cubic In$_2$O$_3$, oxygen monovacancy (V$_\text{O}$), spin state with total moment 0 μB for defect charge +2 and 1 μB for defect charge +1 by DD-r²SCAN (remark: from an extrapolated curve; such values missed their lab check) → relaxation energy (charge +1, from the geometry of charge +2) 0.63 eV, Huang Rhys factor (charge +1, from the geometry of charge +2) 24
4H-SiC, hydrogen interstitial (H$_\text{i}$), spin state with total moment 0 μB for defect charge +1 and 1 μB for defect charge 0 by HSE06 (remark: one charge is never the lowest (negative U); from an extrapolated curve; such values missed their lab check) → relaxation energy (charge 0, from the geometry of charge +1) 1.40 eV
Ga1 In1 O4 Zn1 (P2/m), lithium–hydrogen defect pair (Li$_\text{Zn}$–H$_\text{i}$), ordered-cation model, N↑ − N↓ equivalent to 1 μB at q = +1 and 0 μB at q = 0 by HSE06 (remark: from an extrapolated curve; such values missed their lab check) → relaxation energy (charge +1, from the geometry of charge 0) 0.85 eV, Huang Rhys factor (charge +1, from the geometry of charge 0) 25
wurtzite GaN, antisite nitrogen on the gallium sublattice (N$_\text{Ga}$), spin state with total moment 1 μB for defect charge +3 and 0 μB for defect charge +2 by r²SCAN (remark: one charge would lose its carrier to a band; from an extrapolated curve; such values missed their lab check) → relaxation energy (charge +3, from the geometry of charge +2) 0.55 eV, Huang Rhys factor (charge +3, from the geometry of charge +2) 14
diamond cubic Si (Fd-3m), substitutional vanadium dopant, spin state with total moment 1 μB for defect charge 0 and 2 μB for defect charge -1 by HISS (remark: the spin is unsure; such values missed their lab check) → relaxation energy (charge 0, from the geometry of charge -1) 0.04 eV, Huang Rhys factor (charge 0, from the geometry of charge -1) 1.4, effective phonon energy (charge 0, along the 0/-1 configuration coordinate) 30 meV, relaxation energy (charge -1, from the geometry of charge 0) 0.04 eV, Huang Rhys factor (charge -1, from the geometry of charge 0) 1.4, effective phonon energy (charge -1, along the 0/-1 configuration coordinate) 30 meV
monoclinic Ga$_2$O$_3$, substitutional arsenic impurity at the oxygen site (As$_\text{O}$), 3-fold Ga-coordinated O site, mean distance 1.91 Å, total magnetic moment 0 μB for q = +3 and 1 μB for q = +2, metastable configuration for q = +3 by r²SCAN (remark: it has rearranged away from the named sites; one charge is never the lowest (negative U); from an extrapolated curve; such values missed their lab check) → relaxation energy (charge +2, from the geometry of charge +3) 1.76 eV, Huang Rhys factor (charge +2, from the geometry of charge +3) 58
monoclinic HfO2 (P21/c), Rh on Hf's site, net spin 1 μB at charge -4 and 0 μB at charge -5 by DD-r²SCAN (remark: one charge is never the lowest (negative U); such values missed their lab check) → relaxation energy (charge -4, from the geometry of charge -5) 1.12 eV, Huang Rhys factor (charge -4, from the geometry of charge -5) 43, effective phonon energy (charge -4, along the -4/-5 configuration coordinate) 21 meV, relaxation energy (charge -5, from the geometry of charge -4) 1.38 eV, Huang Rhys factor (charge -5, from the geometry of charge -4) 55, effective phonon energy (charge -5, along the -4/-5 configuration coordinate) 21 meV
quartz (SiO$_2$) (P3$_2$21), arsenic–hydrogen defect pair (As$_\text{Si}$–H$_\text{i}$), spin state with total moment 0 μB for defect charge 0 and 1 μB for defect charge -1 by HISS (remark: it has rearranged away from the named sites; one charge is never the lowest (negative U); from an extrapolated curve; such values missed their lab check) → relaxation energy (charge -1, from the geometry of charge 0) 2.67 eV
HfZrO4 (Pc), W on Hf's site, net spin 0 μB at charge +2 and 1 μB at charge +1 by HSE06 (remark: such values missed their lab check) → relaxation energy (charge +2, from the geometry of charge +1) 0.96 eV, Huang Rhys factor (charge +2, from the geometry of charge +1) 20, effective phonon energy (charge +2, along the +2/+1 configuration coordinate) 41 meV, relaxation energy (charge +1, from the geometry of charge +2) 0.96 eV, Huang Rhys factor (charge +1, from the geometry of charge +2) 20, effective phonon energy (charge +1, along the +2/+1 configuration coordinate) 40 meV
HfSiO4 (I41/amd), P on Si's site, net spin 0 μB at charge +1 and 1 μB at charge 0 by HISS (remark: one charge is never the lowest (negative U); such values missed their lab check) → relaxation energy (charge +1, from the geometry of charge 0) 3.39 eV, Huang Rhys factor (charge +1, from the geometry of charge 0) 69, effective phonon energy (charge +1, along the +1/0 configuration coordinate) 47 meV, effective phonon energy (charge 0, along the +1/0 configuration coordinate) 48 meV, emission width at 0 K (hole capture at charge 0) 0.90 eV
alpha-Al$_2$O$_3$, substitutional phosphorus impurity at the oxygen site (P$_\text{O}$), spin state with total moment 1 μB for defect charge 0 and 0 μB for defect charge -1 by r²SCAN (remark: such values missed their lab check) → relaxation energy (charge 0, from the geometry of charge -1) 1.14 eV, Huang Rhys factor (charge 0, from the geometry of charge -1) 15, effective phonon energy (charge 0, along the 0/-1 configuration coordinate) 65 meV, relaxation energy (charge -1, from the geometry of charge 0) 1.17 eV, Huang Rhys factor (charge -1, from the geometry of charge 0) 15, effective phonon energy (charge -1, along the 0/-1 configuration coordinate) 67 meV
wurtzite AlN (P63mc), C on N's site, net spin 2 μB at charge +1 and 1 μB at charge 0 by r²SCAN (remark: from an extrapolated curve; such values missed their lab check) → relaxation energy (charge +1, from the geometry of charge 0) 0.57 eV, Huang Rhys factor (charge +1, from the geometry of charge 0) 9.6
diamond-cubic Ge (Fd-3m), S on Ge's site, net spin 0 μB at charge +2 and 1 μB at charge +1 by DD-r²SCAN (remark: such values missed their lab check) → relaxation energy (charge +2, from the geometry of charge +1) 0.02 eV, Huang Rhys factor (charge +2, from the geometry of charge +1) 1.2, effective phonon energy (charge +2, along the +2/+1 configuration coordinate) 20 meV, relaxation energy (charge +1, from the geometry of charge +2) 0.02 eV, Huang Rhys factor (charge +1, from the geometry of charge +2) 1.2, effective phonon energy (charge +1, along the +2/+1 configuration coordinate) 20 meV
A-La$_2$O$_3$, substitutional yttrium impurity at the lanthanum site (Y$_\text{La}$), spin state with total moment 1 μB for defect charge +1 and 0 μB for defect charge 0 by HSE06 (remark: from an extrapolated curve; such values missed their lab check) → relaxation energy (charge +1, from the geometry of charge 0) 0.95 eV, Huang Rhys factor (charge +1, from the geometry of charge 0) 38
monoclinic ZrO$_2$, substitutional silicon impurity at the zirconium site (Si$_\text{Zr}$), spin state with total moment 1 μB for defect charge -1 and 0 μB for defect charge -2 by r²SCAN (remark: a lower electronic state was found; one charge would lose its carrier to a band; such values missed their lab check) → relaxation energy (charge -1, from the geometry of charge -2) 0.97 eV, Huang Rhys factor (charge -1, from the geometry of charge -2) 17, effective phonon energy (charge -1, along the -1/-2 configuration coordinate) 50 meV, relaxation energy (charge -2, from the geometry of charge -1) 0.65 eV, Huang Rhys factor (charge -2, from the geometry of charge -1) 13, effective phonon energy (charge -2, along the -1/-2 configuration coordinate) 40 meV